Computed values

| Formula | Space group | Theory | V/N [Å^3/atom] |
|---|---|---|---|
| ScPdSn | P6̄2m | r²SCAN | 20 |